Computed values

crystal & system & method & remark & result \\
\hline
amorphous Ga-Zn oxide (Ga:Zn = 1:1) & H atom (neighbours Ga at 1.60 Å (which has 3 O), Zn at 2.03 Å (4 O); nearest O at 2.52 and 2.71 Å) at an O vacancy holding one H (charge 0; as H on metal; the missing O was bonded to 2 Ga and 1 Zn; nearest metals Zn at 1.9 Å, Ga at 1.9 Å, Ga at 2.3 Å, Zn at 3.3 Å and Ga at 3.3 Å) & DFT-r2SCAN & a learned potential made the glass; this form is never the stable one in HSE06 & s-projected atomic spin population (PAW sphere) 0.003 electrons \\
amorphous In-Zn oxide (In:Zn = 1:5) & O atom (neighbours Zn at 1.97 Å (which has 4 O), Zn at 1.97 Å (4 O), Zn at 1.98 Å (4 O), Zn at 2.02 Å (4 O); 2.38 Å from the defect) at interstitial H (charge 0; as H on metal; nearest metals Zn at 1.7 Å, Zn at 1.7 Å, Zn at 2.6 Å, Zn at 2.8 Å and Zn at 2.9 Å) & DFT-r2SCAN & a learned potential made the glass; this form is never the stable one in HSE06 & s-projected atomic spin population (PAW sphere) 0.006 electrons; p-orbital spin population in the atom's PAW sphere 0.108 electrons \\
InGaZnO4 quenched into the amorphous state at 270 K ps⁻¹ & O atom (neighbours Ga at 1.82 Å (which has 4 O), In at 2.03 Å (4 O), Zn at 2.18 Å (3 O); 1.95 Å from the defect) at an O vacancy holding one H (charge 0; as H on metal; the missing O was bonded to 1 In, 1 Ga and 1 Zn; nearest metals Zn at 1.4 Å, Ga at 2.0 Å, In at 3.0 Å, In at 3.2 Å and Ga at 3.3 Å) & LAK on r2SCAN geometries & a learned potential made the glass; it may ionize in a larger cell; this form is never the stable one in HSE06 & s-projected atomic spin population (PAW sphere) 0.006 electrons; p-orbital spin population in the atom's PAW sphere 0.098 electrons \\
amorphous-phase Ga2O3 & Ga atom (neighbours O at 1.87, 1.87, 1.89 and 1.92 Å; nearest metal Ga at 2.90 Å; 3.04 Å from the defect) at an O vacancy holding one H (charge 0; as H on metal; the missing O was bonded to 3 Ga; nearest metals Ga at 1.9 Å, Ga at 2.0 Å, Ga at 3.0 Å, Ga at 3.0 Å and Ga at 3.0 Å) & LAK on r2SCAN geometries & a learned potential made the glass; this form is never the stable one in HSE06 & s-projected atomic spin population (PAW sphere) 0.001 electrons; p-orbital spin population in the atom's PAW sphere -0.002 electrons; d spin density integrated over the atom's PAW sphere 0.001 electrons \\
In-Ga-O in the amorphous phase (In:Ga at. ratio 3:1) & In atom (neighbours O at 2.10, 2.11, 2.17, 2.19 and 2.44 Å; nearest metal In at 3.23 Å; 3.72 Å from the defect) at an O vacancy (charge +1; the missing O was bonded to 4 In; nearest metals In at 2.0 Å, In at 2.2 Å, In at 2.3 Å, In at 3.0 Å and Ga at 3.2 Å) & HSE06 on r2SCAN geometries & a learned potential made the glass; it may ionize in a larger cell; this form is never the stable one in HSE06 & s-projected atomic spin population (PAW sphere) 0.006 electrons; p-orbital spin population in the atom's PAW sphere 0.001 electrons; d spin density integrated over the atom's PAW sphere 0.001 electrons \\
amorphous multicomponent oxide with In, Ga and Zn cations in a mole ratio of 2:1:1 & Ga atom (neighbours O at 1.80, 1.90 and 1.98 Å; nearest metal In at 2.99 Å; 1.69 Å from the defect) with the most spin in its sphere at an O vacancy holding one H (charge 0; as H on metal; the missing O was bonded to 3 In and 1 Zn; nearest metals Ga at 1.7 Å, In at 1.8 Å, In at 2.3 Å, Zn at 2.9 Å and In at 3.6 Å) & LAK on r2SCAN geometries & a learned potential made the glass; this form is never the stable one in HSE06 & s-projected atomic spin population (PAW sphere) 0.126 electrons; p-orbital spin population in the atom's PAW sphere 0.108 electrons; d spin density integrated over the atom's PAW sphere 0.001 electrons \\
amorphous In-Ga-Zn oxide (In:Ga:Zn = 1:3:2) & H atom (neighbours Ga at 1.62 Å (which has 3 O), Ga at 1.84 Å (3 O); nearest O at 2.83 and 2.90 Å) at an O vacancy holding one H (charge 0; as H on metal; the missing O was bonded to 2 Ga and 1 Zn; nearest metals Ga at 1.8 Å, Ga at 1.9 Å, Zn at 2.6 Å, Ga at 3.5 Å and Zn at 3.6 Å) & DFT-r2SCAN & a learned potential made the glass; this form is never the stable one in HSE06 & s-projected atomic spin population (PAW sphere) 0.003 electrons \\
Ga-Zn-O in the amorphous phase (Ga:Zn at. ratio 1:5) & Zn atom (neighbours O at 1.85, 2.02 and 2.07 Å; H at 1.67 Å; nearest metal Ga at 2.75 Å; 1.67 Å from the defect) at interstitial H (charge 0; as H on metal; nearest metals Zn at 1.7 Å, Zn at 1.8 Å, Zn at 3.1 Å, Zn at 3.3 Å and Ga at 3.3 Å) & HSE06 on r2SCAN geometries & a learned potential made the glass; the structure isn't a minimum in HSE06; this form is never the stable one in HSE06 & s-projected atomic spin population (PAW sphere) 0.002 electrons; p-orbital spin population in the atom's PAW sphere 0.022 electrons; d spin density integrated over the atom's PAW sphere 0.038 electrons \\
amorphous multicomponent oxide with In, Ga and Zn cations in a mole ratio of 1:4:1 & In atom (neighbours O at 2.06, 2.14, 2.24, 2.24 and 2.63 Å; nearest metal Ga at 3.01 Å; 1.98 Å from the defect) with the most spin in its sphere at an O vacancy (charge +1; the missing O was bonded to 1 In, 1 Ga and 1 Zn; nearest metals Ga at 1.7 Å, In at 2.0 Å, Zn at 2.5 Å, Ga at 3.2 Å and Ga at 3.5 Å) & DFT-r2SCAN & a learned potential made the glass; this form is never the stable one in HSE06 & s-projected atomic spin population (PAW sphere) 0.063 electrons; p-orbital spin population in the atom's PAW sphere 0.063 electrons; d spin density integrated over the atom's PAW sphere 0.012 electrons \\
amorphous multicomponent oxide with In, Ga and Zn cations in a mole ratio of 2:1:2 & Zn atom (neighbours O at 1.95, 1.99, 2.00 and 2.05 Å; H at 1.69 Å; nearest metal Zn at 2.96 Å; 1.69 Å from the defect) at interstitial H (charge 0; as H on metal; nearest metals Zn at 1.7 Å, In at 2.0 Å, Zn at 3.1 Å, In at 3.2 Å and Ga at 3.3 Å) & HSE06 on r2SCAN geometries & a learned potential made the glass; the structure isn't a minimum in HSE06; this form is never the stable one in HSE06 & s-projected atomic spin population (PAW sphere) -0.014 electrons; p-orbital spin population in the atom's PAW sphere -0.013 electrons; d spin density integrated over the atom's PAW sphere 0.099 electrons \\
amorphous multicomponent oxide with In, Ga and Zn cations in a mole ratio of 4:1:1 & O atom (neighbours In at 2.10 Å (which has 4 O), Zn at 2.13 Å (5 O), In at 2.27 Å (6 O), In at 2.29 Å (4 O); 3.31 Å from the defect) at an O vacancy holding one H (charge 0; as H on metal; the missing O was bonded to 2 In, 1 Ga and 1 Zn; nearest metals Zn at 1.9 Å, In at 1.9 Å, Zn at 2.7 Å, In at 2.7 Å and In at 3.5 Å) & DFT-r2SCAN & a learned potential made the glass; it may ionize in a larger cell; this form is never the stable one in HSE06 & s-projected atomic spin population (PAW sphere) 0.007 electrons; p-orbital spin population in the atom's PAW sphere 0.049 electrons \\
amorphous Ga-Zn oxide (Ga:Zn = 5:1) & Ga atom (neighbours O at 1.86, 1.89, 1.93, 1.98 and 2.14 Å; nearest metal Ga at 2.73 Å; 2.39 Å from the defect) at an O vacancy holding two H (charge +1; as two H on metals; the missing O was bonded to 2 Ga and 2 Zn; nearest metals Ga at 2.0 Å, Zn at 2.0 Å, Zn at 2.3 Å, Ga at 2.4 Å and Ga at 3.3 Å) & DFT-r2SCAN & a learned potential made the glass; this form is never the stable one in HSE06 & s-projected atomic spin population (PAW sphere) -0.003 electrons; p-orbital spin population in the atom's PAW sphere -0.005 electrons; d spin density integrated over the atom's PAW sphere 0.000 electrons \\
amorphous multicomponent oxide with In, Ga and Zn cations in a mole ratio of 3:1:1 & In atom (neighbours O at 2.08, 2.11, 2.13 and 2.16 Å; nearest metal Zn at 3.13 Å; 2.22 Å from the defect) with the most spin in its sphere at an O vacancy (charge +1; the missing O was bonded to 3 In and 1 Ga; nearest metals Ga at 1.7 Å, In at 2.2 Å, In at 2.5 Å, In at 2.9 Å and In at 3.4 Å) & HSE06 on r2SCAN geometries & a learned potential made the glass; this form is never the stable one in HSE06 & s-projected atomic spin population (PAW sphere) 0.073 electrons; p-orbital spin population in the atom's PAW sphere 0.060 electrons; d spin density integrated over the atom's PAW sphere 0.012 electrons \\
amorphous multicomponent oxide with In, Ga and Zn cations in a mole ratio of 3:2:1 & O atom (neighbours Zn at 2.01 Å (which has 4 O), In at 2.14 Å (6 O), In at 2.16 Å (5 O), Ga at 2.32 Å (4 O); 2.41 Å from the defect) at an O vacancy (charge +1; the missing O was bonded to 1 In, 1 Ga and 2 Zn; nearest metals Ga at 1.9 Å, Zn at 2.2 Å, Zn at 2.2 Å, In at 2.4 Å and In at 3.5 Å) & LAK on r2SCAN geometries & a learned potential made the glass; it may ionize in a larger cell; this form is never the stable one in HSE06 & s-projected atomic spin population (PAW sphere) 0.009 electrons; p-orbital spin population in the atom's PAW sphere 0.085 electrons \\
amorphous multicomponent oxide with In, Ga and Zn cations in a mole ratio of 5:1:6 & Zn atom (neighbours O at 1.90, 1.92 and 1.94 Å; nearest metal Ga at 2.69 Å; 5.12 Å from the defect) at an O vacancy holding one H (charge 0; as H on metal; the missing O was bonded to 3 In and 1 Ga; nearest metals In at 2.2 Å, Ga at 2.5 Å, In at 2.7 Å, In at 2.9 Å and Zn at 3.4 Å) & DFT-r2SCAN & a learned potential made the glass; it may ionize in a larger cell; this form is never the stable one in HSE06 & s-projected atomic spin population (PAW sphere) 0.031 electrons; p-orbital spin population in the atom's PAW sphere 0.048 electrons; d spin density integrated over the atom's PAW sphere 0.019 electrons \\
amorphous multicomponent oxide with In, Ga and Zn cations in a mole ratio of 1:1:2 & O atom (neighbours Ga at 1.81 Å (which has 3 O), Zn at 1.99 Å (4 O), Zn at 2.11 Å (4 O), In at 2.30 Å (6 O); 3.06 Å from the defect) at an O vacancy (charge +1; the missing O was bonded to 1 In and 2 Ga; nearest metals Ga at 1.8 Å, Ga at 1.8 Å, In at 2.3 Å, Zn at 3.1 Å and Ga at 3.4 Å) & DFT-r2SCAN & a learned potential made the glass; this form is never the stable one in HSE06 & s-projected atomic spin population (PAW sphere) 0.003 electrons; p-orbital spin population in the atom's PAW sphere 0.045 electrons \\
amorphous In-Ga-Zn oxide (In:Ga:Zn = 1:3:6) & Zn atom (neighbours O at 1.85, 1.90 and 1.99 Å; nearest metal Zn at 2.95 Å; 2.43 Å from the defect) at an O vacancy (charge +1; the missing O was bonded to 1 In, 1 Ga and 1 Zn; nearest metals In at 2.1 Å, Ga at 2.2 Å, Zn at 2.4 Å, Zn at 3.2 Å and Ga at 3.2 Å) & HSE06 on r2SCAN geometries & a learned potential made the glass; it may ionize in a larger cell; this form is never the stable one in HSE06 & s-projected atomic spin population (PAW sphere) 0.003 electrons; p-orbital spin population in the atom's PAW sphere 0.006 electrons; d spin density integrated over the atom's PAW sphere 0.006 electrons \\
amorphous multicomponent oxide with In, Ga and Zn cations in a mole ratio of 2:1:3 & Ga atom (neighbours O at 1.78, 1.84 and 1.91 Å; nearest metal In at 3.01 Å; 2.72 Å from the defect) with the most spin in its sphere at an O vacancy (charge +1; the missing O was bonded to 2 In, 1 Ga and 1 Zn; nearest metals In at 2.4 Å, In at 2.4 Å, Zn at 2.5 Å, Ga at 2.7 Å and Ga at 3.2 Å) & HSE06 on r2SCAN geometries & a learned potential made the glass; it may ionize in a larger cell; this form is never the stable one in HSE06 & s-projected atomic spin population (PAW sphere) 0.045 electrons; p-orbital spin population in the atom's PAW sphere 0.062 electrons; d spin density integrated over the atom's PAW sphere 0.018 electrons \\
amorphous multicomponent oxide with In, Ga and Zn cations in a mole ratio of 1:1:4 & O atom (neighbours Ga at 1.86 Å (which has 4 O), Zn at 1.96 Å (3 O), In at 2.09 Å (5 O); 2.67 Å from the defect) at an O vacancy (charge +1; the missing O was bonded to 1 In and 2 Zn; nearest metals Zn at 1.6 Å, Zn at 1.7 Å, Zn at 2.7 Å, In at 3.0 Å and In at 3.1 Å) & HSE06 on r2SCAN geometries & a learned potential made the glass; it may ionize in a larger cell; this form is never the stable one in HSE06 & s-projected atomic spin population (PAW sphere) 0.004 electrons; p-orbital spin population in the atom's PAW sphere 0.037 electrons \\
amorphous In-Ga oxide (In:Ga = 1:1) & Ga atom (neighbours O at 1.81, 1.85 and 1.94 Å; nearest metal Ga at 2.97 Å; 1.79 Å from the defect) with the most spin in its sphere at an O vacancy holding two H (charge +1; as H2; the missing O was bonded to 1 In and 2 Ga; nearest metals Ga at 1.8 Å, In at 2.1 Å, Ga at 3.0 Å, Ga at 3.0 Å and Ga at 3.2 Å) & HSE06 on r2SCAN geometries & a learned potential made the glass; it may ionize in a larger cell; this form is never the stable one in HSE06 & s-projected atomic spin population (PAW sphere) 0.098 electrons; p-orbital spin population in the atom's PAW sphere 0.091 electrons; d spin density integrated over the atom's PAW sphere 0.006 electrons \\
In-Ga-O in the amorphous phase (In:Ga at. ratio 1:5) & O atom (neighbours Ga at 1.77 Å (which has 3 O), Ga at 1.79 Å (4 O); 3.15 Å from the defect) at an O vacancy (charge +1; the missing O was bonded to 1 In and 2 Ga; nearest metals Ga at 1.5 Å, Ga at 2.0 Å, In at 2.5 Å, Ga at 3.3 Å and Ga at 3.6 Å) & DFT-r2SCAN & a learned potential made the glass; this form is never the stable one in HSE06 & s-projected atomic spin population (PAW sphere) 0.003 electrons; p-orbital spin population in the atom's PAW sphere 0.056 electrons \\